Relaxed structures from a DFT study of interstitial O near the interface of SiO2 on Si(111)

They can include metastable forms and reference structures, such as a clean host or a free molecule. Learned potentials proposed many of the starting structures, and made any amorphous part.

A periodic cell (H6O86Si182, charge +1, net moment 1 μB), relaxed in r2SCAN:
274
Lattice="11.5491 0 0 0 13.3358 0 -0.2515 0.7446 30.4363" pbc="T T T"
Si 11.149 0.446 0.472
Si 9.542 3.655 0.502
O 0.999 12.982 0.45
Si 7.639 0.204 0.597
Si 9.629 10.242 0.633
Si 1.971 3.423 0.713
Si 0.053 6.882 0.702
Si 3.806 6.877 0.723
Si 1.998 10.118 0.728
Si 5.656 10.306 0.679
Si 3.903 0.353 0.757
Si 5.697 3.569 0.78
Si 7.633 6.855 0.826
Si 7.641 9.156 1.345
Si 7.677 2.455 1.358
Si 11.438 2.557 1.414
Si 2.141 12.328 1.426
Si 9.517 12.453 1.447
Si 1.926 5.694 1.462
Si 9.625 5.813 1.451
Si -0.001 9.12 1.456
Si 5.765 12.501 1.481
Si 5.704 5.772 1.56
Si 3.872 9.054 1.559
Si 3.847 2.47 1.719
Si 7.644 9.141 3.743
Si 7.668 2.46 3.751
Si 11.484 2.479 3.786
Si 1.893 5.754 3.825
Si 9.604 5.785 3.808
Si 11.504 9.121 3.809
Si 1.879 12.464 3.785
Si 5.726 12.483 3.835
Si 9.568 12.47 3.798
Si 5.705 5.797 3.891
Si 3.815 9.121 3.885
Si 3.814 2.464 4.009
Si 1.845 1.341 4.621
Si 9.574 1.357 4.588
Si 7.665 4.68 4.582
Si 11.51 4.678 4.628
Si 1.875 7.995 4.6
Si 5.752 8.03 4.637
Si 9.565 8.023 4.577
Si 7.652 11.348 4.592
Si 3.797 11.366 4.623
Si 11.499 11.354 4.581
Si 5.771 1.353 4.65
Si 3.799 4.697 4.707
Si 7.659 4.689 6.944
Si 11.489 11.356 6.942
Si 1.848 1.342 6.983
Si 5.746 1.348 6.995
Si 9.569 1.353 6.952
Si -0.047 4.688 6.976
Si 3.797 4.694 7.033
Si 1.872 8.01 6.953
Si 5.74 8.03 6.987
Si 9.567 8.023 6.951
Si 7.651 11.346 6.954
Si 3.795 11.361 6.982
Si 9.573 3.577 7.743
Si 1.858 10.236 7.736
Si 7.662 0.227 7.762
Si 11.475 0.23 7.77
Si 3.797 0.252 7.77
Si 1.866 3.57 7.775
Si 5.746 3.581 7.755
Si -0.052 6.916 7.752
Si 3.803 6.926 7.768
Si 7.654 6.908 7.77
Si 9.576 10.245 7.756
Si 5.727 10.255 7.768
Si 3.79 0.252 10.138
Si 1.863 3.578 10.122
Si 5.745 3.583 10.099
Si 9.566 3.586 10.092
Si -0.047 6.92 10.111
Si 3.795 6.918 10.113
Si 7.642 6.917 10.134
Si 1.844 10.231 10.092
Si 5.721 10.255 10.123
Si 9.57 10.252 10.123
Si 7.645 13.565 10.112
Si 11.464 13.568 10.13
Si -0.073 2.468 10.886
Si 3.815 2.502 10.887
Si 7.662 2.453 10.885
Si 1.879 5.802 10.911
Si 5.709 5.794 10.911
Si 9.583 5.812 10.887
Si -0.071 9.129 10.943
Si 3.782 9.145 10.876
Si 7.65 9.15 10.919
Si 1.852 12.448 10.879
Si 5.722 12.473 10.93
Si 9.543 12.464 10.959
Si -0.076 2.474 13.229
Si 3.821 2.532 13.233
Si 7.669 2.45 13.232
Si 9.592 5.82 13.232
Si 3.768 9.144 13.215
Si 1.834 12.434 13.225
Si 1.884 5.803 13.272
Si 5.693 5.786 13.27
Si -0.093 9.122 13.32
Si 7.647 9.158 13.28
Si 5.713 12.476 13.296
Si 9.507 12.476 13.333
Si 1.895 1.361 13.852
Si 7.673 4.687 13.937
Si 5.723 1.394 14.024
Si -0.045 4.692 14.032
Si 5.704 8.037 13.955
Si 3.774 11.352 14.025
Si 9.581 1.378 14.124
Si 1.875 8.025 14.056
Si 9.52 8.003 14.137
Si -0.114 11.363 14.074
Si 3.778 4.719 14.193
Si 7.597 11.346 14.2
Si 1.924 1.339 16.136
Si 7.689 4.654 16.248
Si 5.687 8.04 16.27
Si 5.707 1.409 16.364
Si -0.023 4.711 16.379
Si 1.874 8.032 16.409
Si 3.732 11.343 16.368
Si 11.362 11.358 16.431
Si 9.599 1.406 16.516
Si 9.475 7.936 16.531
Si 3.767 4.729 16.64
Si 7.545 11.33 16.625
Si 3.797 13.58 17.046
Si 1.762 10.275 17.098
Si 0.066 13.618 17.082
Si 1.81 3.447 17.167
Si 5.802 3.638 17.166
Si 7.446 6.788 17.166
Si -0.039 6.925 17.186
Si 7.603 13.649 17.183
Si 9.613 3.682 17.251
Si 3.849 7.054 17.32
Si 5.549 10.158 17.285
Si 9.488 10.15 17.329
H 3.753 13.611 18.526
O 1.51 2.995 18.74
O 6.906 6.466 18.713
O 1.634 10.319 18.726
O 0.532 13.79 18.661
O 7.404 0.556 18.801
O 6.153 3.868 18.769
O 9.712 3.924 18.885
O 4.121 7.453 18.92
O 5.215 9.864 18.891
O 9.548 9.915 18.972
Si 0.144 6.841 19.524
Si 1.179 1.637 19.569
Si 6.549 5.173 19.66
H 1.177 5.857 19.917
Si 4.508 8.744 19.865
O 10.216 6.305 20.032
O 7.979 11.677 20.025
O 0.567 8.311 20.118
Si 9.504 4.844 20.221
Si 1.584 9.585 20.158
Si 8.011 13.281 20.157
O 2.521 1.097 20.283
Si 8.887 10.387 20.377
O 9.514 13.813 20.356
O 7.911 4.913 20.488
O 3.108 9.202 20.528
O 5.274 5.382 20.646
O 0.102 1.929 20.728
O 5.499 8.523 21.141
O 7.953 9.271 21.069
O 1.089 10.686 21.216
O 10.025 10.757 21.438
O 7.16 13.74 21.412
Si 10.609 0.922 21.452
O 4.751 1.418 21.545
O 10.153 4.192 21.525
Si 3.153 1.476 21.715
Si -0.142 11.32 22.03
O -0.175 12.933 21.959
O 2.677 2.967 22.149
Si 6.664 9.22 22.053
Si 5.131 5.543 22.254
Si 6.02 0.91 22.395
O 6.562 6.167 22.647
O 1.303 6.81 22.612
O 6.264 10.705 22.567
O 9.978 1.815 22.654
O 3.865 6.463 22.706
Si 10.404 3.377 22.885
O 2.649 13.778 22.863
H 0.526 7.21 23.01
O 5.069 4.14 23.055
O 6.635 2.085 23.3
O 0.389 3.443 23.293
O 5.559 13.06 23.364
Si 1.959 3.399 23.546
O 7.009 8.478 23.469
Si 2.506 6.353 23.604
O -0.007 10.851 23.554
Si 6.015 11.614 23.883
Si 6.944 6.95 23.994
Si 5.967 3.303 24.103
O 9.631 4.068 24.107
O 2.432 4.821 24.085
Si 2.247 0.713 24.419
O 8.365 6.404 24.57
O 2.321 2.303 24.677
O 0.721 13.609 24.655
O 7.155 4.136 24.781
O 4.804 11.077 24.801
O 7.325 11.756 24.837
H 9.837 13.035 24.801
Si 8.578 4.845 25.019
O 5.734 6.638 25.05
O 2.372 7.177 25.001
Si 0.703 10.588 24.97
O 2.286 10.875 24.956
O 5.009 2.786 25.298
O 0.556 9.027 25.301
O 3.267 13.255 25.388
Si 3.526 11.67 25.595
Si 11.067 13.056 25.589
O -0.002 11.564 26.05
Si 1.461 7.947 26.089
Si 7.541 12.004 26.426
O 8.999 4.793 26.575
Si 5.669 6.225 26.624
O 7.55 13.577 26.792
Si 4.995 3.174 26.87
O 0.338 7.117 26.941
O 8.937 11.308 26.868
O 10.852 13.989 26.879
O 5.653 4.654 26.991
O 7.007 6.922 27.17
O 2.452 8.607 27.193
O 3.754 11.442 27.185
O 4.321 6.789 27.28
O 6.365 11.311 27.264
O 3.514 3.157 27.499
O 10.871 3.25 27.533
O 5.842 2.074 27.69
O 8.377 2.538 27.699
Si 9.368 3.798 27.792
O 10.62 9.359 27.769
Si 7.285 1.39 27.899
Si -0.219 1.75 27.943
Si 3.756 8.099 28.008
O 4.912 9.222 27.975
Si 9.289 10.252 28.037
Si 5.025 10.832 27.985
O 1.383 1.716 28.062
O 9.459 7.043 28.09
Si 10.9 7.773 28.052
O 8.04 9.215 28.146
Si 7.949 7.603 28.253
Si 2.613 2.553 28.689
O 10.553 1.413 29.331
O 9.26 4.45 29.281
O 7.351 0.775 29.395
O 9.443 11.066 29.425
O 0.024 7.6 29.507
O 3.395 7.725 29.529
O 5.076 11.311 29.522
O 3.486 1.519 29.598
O 2.009 3.8 29.559
H 5.279 4.341 29.735
O 7.273 7.246 29.662
H 1.777 10.866 29.671

A periodic cell (H6O86Si182, charge -1, net moment 1 μB), relaxed in r2SCAN:
274
Lattice="11.5491 0 0 0 13.3358 0 -0.2515 0.7446 30.4363" pbc="T T T"
Si 11.138 0.452 0.489
Si 9.532 3.66 0.517
O 0.997 12.999 0.455
Si 7.631 0.212 0.614
Si 9.615 10.245 0.649
Si 1.96 3.432 0.728
Si 0.043 6.89 0.717
Si 3.796 6.886 0.739
Si 1.98 10.131 0.743
Si 5.646 10.313 0.697
Si 3.897 0.359 0.777
Si 5.682 3.575 0.795
Si 7.623 6.862 0.839
Si 7.663 2.461 1.37
Si 11.425 2.563 1.427
Si 7.625 9.16 1.359
Si 2.13 12.34 1.443
Si 1.912 5.7 1.472
Si 9.611 5.819 1.459
Si 11.531 9.126 1.47
Si 5.755 12.506 1.494
Si 9.508 12.457 1.459
Si 5.692 5.779 1.571
Si 3.855 9.063 1.569
Si 3.83 2.475 1.735
Si 7.659 2.468 3.766
Si 11.475 2.486 3.802
Si 1.884 5.761 3.837
Si 9.595 5.792 3.82
Si 7.634 9.148 3.759
Si 11.494 9.128 3.825
Si 1.869 12.472 3.798
Si 5.718 12.49 3.85
Si 9.561 12.476 3.813
Si 5.696 5.804 3.905
Si 3.804 9.129 3.898
Si 3.805 2.471 4.026
Si 1.835 1.346 4.632
Si 9.563 1.362 4.596
Si 7.656 4.686 4.59
Si 11.499 4.684 4.634
Si 1.864 7.999 4.606
Si 5.739 8.036 4.643
Si 9.554 8.028 4.585
Si 3.788 11.371 4.629
Si 7.642 11.354 4.6
Si 11.49 11.359 4.59
Si 5.761 1.359 4.658
Si 3.789 4.702 4.714
Si 1.843 1.346 6.994
Si 5.742 1.353 7.005
Si 9.565 1.358 6.961
Si -0.052 4.692 6.984
Si 3.792 4.699 7.042
Si 7.655 4.694 6.953
Si 1.867 8.014 6.961
Si 5.734 8.035 6.995
Si 9.562 8.027 6.96
Si 3.79 11.367 6.99
Si 7.647 11.351 6.963
Si 11.485 11.36 6.953
Si 9.568 3.58 7.744
Si 1.854 10.238 7.736
Si 7.656 0.229 7.762
Si 11.469 0.232 7.771
Si 3.792 0.254 7.772
Si 1.86 3.572 7.774
Si 5.74 3.583 7.754
Si -0.057 6.919 7.752
Si 3.797 6.928 7.768
Si 7.648 6.911 7.769
Si 9.57 10.246 7.756
Si 5.722 10.258 7.766
Si 3.793 0.253 10.141
Si 1.867 3.578 10.123
Si 5.749 3.583 10.1
Si 9.571 3.586 10.094
Si -0.043 6.921 10.111
Si 3.798 6.918 10.115
Si 7.645 6.917 10.135
Si 1.849 10.23 10.093
Si 5.724 10.257 10.123
Si 9.574 10.252 10.123
Si -0.082 13.567 10.132
Si 7.648 13.565 10.114
Si -0.07 2.466 10.879
Si 3.817 2.501 10.879
Si 7.665 2.451 10.876
Si 1.881 5.8 10.902
Si 5.711 5.792 10.902
Si 9.585 5.811 10.879
Si -0.069 9.127 10.933
Si 3.785 9.142 10.869
Si 7.652 9.149 10.91
Si 1.854 12.446 10.871
Si 5.723 12.471 10.922
Si 9.544 12.462 10.95
Si 7.678 2.448 13.225
Si -0.066 2.471 13.224
Si 3.829 2.529 13.227
Si 9.598 5.818 13.226
Si 3.777 9.141 13.21
Si 1.841 12.431 13.218
Si 1.892 5.801 13.266
Si 5.702 5.784 13.263
Si -0.085 9.119 13.313
Si 7.654 9.155 13.273
Si 5.719 12.473 13.289
Si 9.515 12.473 13.326
Si 1.901 1.355 13.838
Si 7.678 4.682 13.924
Si 5.71 8.032 13.941
Si 5.73 1.39 14.008
Si -0.039 4.687 14.018
Si 1.88 8.021 14.041
Si 3.778 11.345 14.011
Si 9.587 1.373 14.107
Si 9.526 7.999 14.122
Si -0.109 11.358 14.059
Si 3.784 4.714 14.176
Si 7.603 11.342 14.182
Si 1.938 1.336 16.124
Si 7.701 4.652 16.239
Si 5.7 8.036 16.259
Si 5.723 1.404 16.35
Si -0.012 4.701 16.368
Si 1.89 8.029 16.397
Si 3.743 11.337 16.358
Si 11.376 11.355 16.418
Si 9.614 1.401 16.502
Si 9.484 7.937 16.52
Si 3.781 4.724 16.625
Si 7.555 11.325 16.609
Si 3.809 13.575 17.029
Si 1.821 3.443 17.149
Si 5.809 3.631 17.149
Si 1.769 10.269 17.082
Si 0.073 13.613 17.064
Si 9.618 3.673 17.233
Si 7.454 6.783 17.151
Si -0.031 6.919 17.164
Si 7.614 13.641 17.162
Si 3.857 7.044 17.302
Si 5.557 10.152 17.267
Si 9.494 10.152 17.311
H 3.767 13.606 18.51
O 1.526 2.991 18.732
O 6.914 6.464 18.708
O 1.641 10.313 18.718
O 0.535 13.784 18.654
O 7.42 0.546 18.789
O 6.153 3.861 18.762
O 9.717 3.91 18.878
O 4.131 7.442 18.912
O 5.23 9.857 18.885
O 9.549 9.929 18.965
Si 1.186 1.632 19.549
Si 0.149 6.831 19.495
Si 6.554 5.168 19.642
Si 4.518 8.736 19.846
H 1.181 5.849 19.905
O 10.226 6.292 20.027
O 0.577 8.297 20.111
Si 1.594 9.57 20.14
O 7.972 11.677 20.058
Si 8.015 13.284 20.147
Si 9.507 4.834 20.203
O 2.523 1.092 20.281
Si 8.892 10.387 20.369
O 9.523 13.802 20.358
O 7.914 4.908 20.48
O 3.119 9.192 20.52
O 5.285 5.375 20.644
O 0.116 1.924 20.721
O 5.504 8.517 21.136
O 7.964 9.266 21.07
O 1.099 10.665 21.213
Si 10.626 0.914 21.441
O 10.033 10.75 21.436
O 7.167 13.773 21.398
O 10.145 4.181 21.518
O 4.75 1.428 21.552
Si 3.15 1.478 21.709
O -0.157 12.924 21.949
Si 6.67 9.21 22.044
Si -0.13 11.31 22.017
O 2.672 2.967 22.148
Si 5.139 5.535 22.248
Si 6.024 0.914 22.388
O 1.317 6.809 22.611
O 6.272 10.693 22.574
O 9.999 1.802 22.652
O 6.569 6.153 22.653
O 3.876 6.457 22.713
Si 10.401 3.37 22.875
O 2.65 13.781 22.863
H 0.537 7.213 22.997
O 5.07 4.134 23.055
O 6.629 2.077 23.318
O 0.385 3.461 23.293
O 5.567 13.05 23.343
Si 1.955 3.401 23.543
O 7.015 8.467 23.463
O 0.002 10.849 23.548
Si 2.514 6.351 23.607
Si 6.021 11.611 23.88
Si 6.947 6.942 23.995
Si 5.96 3.3 24.112
O 9.618 4.049 24.1
O 2.437 4.819 24.087
Si 2.247 0.713 24.417
O 8.369 6.393 24.571
O 2.311 2.304 24.675
O 0.724 13.605 24.658
O 7.149 4.132 24.791
O 4.805 11.082 24.797
O 7.325 11.762 24.842
H 9.84 13.041 24.805
Si 8.577 4.833 25.023
O 2.372 7.172 25.006
Si 0.707 10.59 24.965
O 2.289 10.882 24.957
O 5.738 6.639 25.054
O 4.996 2.792 25.305
O 0.565 9.028 25.296
O 3.272 13.261 25.385
Si 3.53 11.675 25.597
Si 11.068 13.057 25.595
O -0.004 11.561 26.045
Si 1.462 7.947 26.095
Si 7.538 12.01 26.433
O 9.005 4.787 26.575
Si 5.669 6.228 26.63
O 7.544 13.582 26.798
Si 4.985 3.176 26.881
O 0.334 7.125 26.945
O 8.935 11.315 26.873
O 10.858 13.987 26.885
O 5.644 4.656 26.993
O 7.011 6.915 27.174
O 2.454 8.61 27.193
O 3.755 11.449 27.185
O 4.322 6.797 27.28
O 6.359 11.315 27.264
O 3.506 3.158 27.51
O 10.866 3.245 27.537
O 5.837 2.075 27.69
O 8.369 2.542 27.696
Si 9.365 3.797 27.804
O 10.614 9.365 27.766
Si 7.279 1.393 27.912
Si -0.22 1.748 27.958
Si 3.755 8.103 28.019
O 4.91 9.228 27.968
Si 9.282 10.256 28.045
Si 5.023 10.838 27.997
O 1.383 1.718 28.066
O 9.456 7.048 28.09
Si 10.897 7.781 28.063
O 8.034 9.216 28.128
Si 7.946 7.606 28.262
Si 2.607 2.556 28.709
O 10.546 1.41 29.338
O 9.252 4.452 29.285
O 7.345 0.781 29.403
O 9.427 11.063 29.432
O 0.018 7.611 29.514
O 3.394 7.731 29.534
O 5.072 11.315 29.528
O 3.481 1.521 29.609
O 1.995 3.805 29.566
H 5.262 4.347 29.749
O 7.264 7.261 29.666
H 1.759 10.88 29.685

A periodic cell (H6O86Si182), relaxed in r2SCAN:
274
Lattice="11.5491 0 0 0 13.3358 0 -0.2515 0.7446 30.4363" pbc="T T T"
Si 9.531 3.619 0.548
Si 7.613 0.204 0.649
Si 11.441 0.286 0.688
Si 1.952 3.456 0.738
Si 0.024 6.897 0.725
Si 3.742 6.928 0.73
Si 1.85 10.277 0.706
Si 5.611 10.339 0.672
Si 9.589 10.265 0.669
Si 3.781 0.393 0.773
Si 5.667 3.599 0.811
Si 7.607 6.846 0.838
Si 7.59 9.165 1.331
Si 7.639 2.464 1.392
Si 11.452 2.511 1.432
Si 1.85 12.521 1.425
Si 1.888 5.719 1.488
Si 9.603 5.803 1.473
Si 11.491 9.136 1.478
Si 3.754 9.155 1.498
Si 5.673 12.525 1.498
Si 9.543 12.476 1.475
Si 5.649 5.816 1.575
Si 3.814 2.501 1.749
Si 7.616 9.157 3.738
Si 7.643 2.472 3.782
Si 11.469 2.495 3.811
Si 9.584 5.801 3.83
Si 11.478 9.141 3.831
Si 3.775 9.152 3.848
Si 1.848 12.498 3.802
Si 9.549 12.481 3.828
Si 1.869 5.774 3.85
Si 5.681 5.82 3.907
Si 5.691 12.498 3.853
Si 3.79 2.487 4.038
Si 9.553 1.37 4.608
Si 7.638 4.698 4.595
Si 11.485 4.694 4.645
Si 1.851 8.017 4.606
Si 9.533 8.041 4.585
Si 5.711 8.059 4.622
Si 3.76 11.381 4.625
Si 7.62 11.361 4.595
Si 11.478 11.372 4.603
Si 1.822 1.362 4.653
Si 5.741 1.366 4.671
Si 3.775 4.719 4.726
Si 1.833 1.358 7.012
Si 5.729 1.361 7.015
Si 9.554 1.369 6.971
Si 7.641 4.706 6.957
Si 11.485 4.701 6.994
Si 1.857 8.027 6.962
Si 9.546 8.04 6.96
Si 5.714 8.053 6.981
Si 3.771 11.376 6.988
Si 7.631 11.36 6.961
Si 11.475 11.37 6.964
Si 3.781 4.712 7.052
Si 7.643 0.238 7.772
Si 11.456 0.244 7.787
Si 3.779 0.262 7.785
Si 1.847 3.586 7.791
Si 5.727 3.594 7.767
Si 9.552 3.593 7.755
Si 3.784 6.943 7.777
Si 7.627 6.927 7.768
Si 11.477 6.932 7.755
Si 1.84 10.248 7.751
Si 5.703 10.271 7.771
Si 9.554 10.259 7.764
Si 1.854 3.59 10.138
Si 5.737 3.594 10.112
Si 9.556 3.598 10.104
Si -0.057 6.933 10.117
Si 3.787 6.931 10.125
Si 7.63 6.931 10.137
Si 1.836 10.241 10.107
Si 5.71 10.268 10.13
Si 9.56 10.263 10.133
Si 7.637 13.575 10.125
Si 11.455 13.579 10.147
Si 3.783 0.262 10.153
Si -0.086 2.479 10.894
Si 3.804 2.511 10.893
Si 7.652 2.462 10.893
Si 1.867 5.814 10.917
Si 5.698 5.805 10.917
Si 9.568 5.825 10.889
Si -0.084 9.138 10.948
Si 3.772 9.155 10.885
Si 7.636 9.161 10.922
Si 1.842 12.457 10.888
Si 5.712 12.481 10.939
Si 9.531 12.474 10.968
Si -0.078 2.482 13.238
Si 3.822 2.538 13.24
Si 7.67 2.459 13.242
Si 9.589 5.829 13.237
Si 3.77 9.152 13.226
Si 1.836 12.44 13.233
Si 1.884 5.813 13.28
Si 5.695 5.794 13.278
Si -0.094 9.129 13.327
Si 7.644 9.165 13.287
Si 5.713 12.483 13.306
Si 9.508 12.483 13.345
Si 1.891 1.366 13.847
Si 7.67 4.693 13.944
Si 5.721 1.4 14.026
Si -0.049 4.7 14.033
Si 5.701 8.041 13.961
Si 3.772 11.356 14.034
Si 9.576 1.383 14.131
Si 1.872 8.033 14.06
Si 9.515 8.01 14.138
Si -0.114 11.367 14.074
Si 3.775 4.724 14.19
Si 7.594 11.351 14.203
Si 1.932 1.343 16.13
Si 7.702 4.658 16.26
Si 5.697 8.04 16.28
Si 5.716 1.412 16.368
Si -0.012 4.712 16.382
Si 1.888 8.038 16.415
Si 3.745 11.343 16.381
Si 11.38 11.36 16.432
Si 9.607 1.406 16.528
Si 9.48 7.944 16.535
Si 3.781 4.73 16.639
Si 7.553 11.33 16.631
Si 3.801 13.584 17.04
Si 1.772 10.276 17.107
Si 0.072 13.618 17.075
Si 1.823 3.449 17.157
Si 5.809 3.638 17.167
Si 7.453 6.787 17.173
Si -0.034 6.93 17.175
Si 7.604 13.646 17.186
Si 9.624 3.68 17.254
Si 3.854 7.047 17.319
Si 5.558 10.153 17.292
Si 9.499 10.16 17.32
H 3.753 13.621 18.519
O 1.541 2.99 18.736
O 6.92 6.463 18.728
O 1.659 10.319 18.742
O 0.557 13.779 18.654
O 7.399 0.542 18.811
O 6.158 3.864 18.775
O 9.742 3.918 18.894
O 4.128 7.436 18.927
O 5.236 9.847 18.905
O 9.577 9.941 18.97
Si 0.154 6.841 19.506
Si 1.205 1.629 19.553
Si 6.569 5.163 19.665
H 1.18 5.849 19.904
Si 4.53 8.722 19.869
O 10.225 6.313 20.026
O 0.59 8.303 20.121
O 7.968 11.664 20.055
Si 9.53 4.846 20.22
Si 1.612 9.572 20.165
Si 8.023 13.272 20.156
O 2.538 1.083 20.281
O 9.542 13.776 20.326
Si 8.902 10.384 20.371
O 7.936 4.897 20.488
O 3.136 9.19 20.545
O 0.121 1.923 20.708
O 5.308 5.364 20.674
O 5.532 8.477 21.142
O 7.99 9.241 21.051
O 1.108 10.663 21.238
Si 10.624 0.917 21.422
O 10.031 10.764 21.446
O 7.214 13.758 21.433
O 4.779 1.381 21.54
O 10.194 4.224 21.536
Si 3.18 1.458 21.706
Si 6.71 9.162 22.043
Si -0.126 11.319 22.024
O -0.158 12.933 21.955
O 2.729 2.958 22.14
Si 5.182 5.514 22.282
Si 6.038 0.873 22.403
O 9.967 1.823 22.595
O 1.375 6.83 22.583
O 6.3 10.638 22.575
O 6.629 6.107 22.672
O 3.926 6.445 22.747
Si 10.437 3.361 22.868
O 2.665 13.77 22.86
H 0.579 7.212 22.96
O 5.109 4.112 23.087
O 0.428 3.366 23.269
O 5.574 12.988 23.328
O 6.611 2.019 23.367
Si 1.996 3.378 23.531
O 7.099 8.421 23.451
Si 2.541 6.346 23.604
O -0.027 10.866 23.563
Si 6.029 11.555 23.876
Si 7.017 6.903 24.009
Si 5.997 3.277 24.145
O 9.706 4.046 24.12
O 2.427 4.813 24.068
H 9.45 12.453 24.283
Si 2.293 0.705 24.424
O 8.417 6.346 24.632
O 2.384 2.296 24.67
O 0.773 13.603 24.694
O 7.226 4.074 24.791
O 4.81 11.024 24.784
O 7.336 11.708 24.838
O 2.288 10.886 24.934
O 9.71 13.162 24.872
O 5.784 6.628 25.047
O 2.371 7.159 25.005
Si 0.708 10.591 24.968
Si 8.643 4.778 25.06
O 0.57 9.028 25.295
O 5.046 2.839 25.374
O 3.328 13.239 25.37
Si 3.547 11.648 25.58
Si 11.123 13.077 25.644
Si 1.465 7.942 26.09
O 0.006 11.559 26.056
Si 7.541 11.966 26.436
O 9.081 4.662 26.613
Si 5.728 6.28 26.634
O 7.455 13.523 26.844
Si 5.099 3.261 26.935
O 8.932 11.279 26.903
O 10.957 13.992 26.944
O 5.81 4.718 27.028
O 0.341 7.128 26.951
O 7.03 7.059 27.15
O 2.466 8.6 27.184
O 6.364 11.206 27.221
O 3.76 11.412 27.168
O 4.351 6.798 27.269
O 3.635 3.335 27.589
O 5.92 2.148 27.756
O 8.493 2.394 27.774
O 10.934 3.173 27.806
O 10.629 9.367 27.796
O 1.569 1.785 27.915
Si 9.409 3.708 27.881
Si 7.299 1.346 27.956
Si -0.031 1.679 28.04
Si 3.746 8.076 28.028
Si 5.026 10.818 27.994
O 9.464 7.044 28.087
Si 10.905 7.778 28.071
O 4.886 9.213 28.07
Si 9.311 10.27 28.102
Si 7.967 7.622 28.302
O 8.074 9.235 28.302
Si 2.693 2.645 28.691
O 9.192 4.425 29.324
O 7.335 0.729 29.447
O 11.087 1.09 29.481
O 0.015 7.598 29.528
O 3.344 7.659 29.525
O 9.489 11.121 29.46
O 5.096 11.377 29.5
O 3.519 1.584 29.61
O 1.986 3.82 29.579
H 1.61 10.978 29.649
O 7.268 7.187 29.675
H 5.251 4.363 29.767
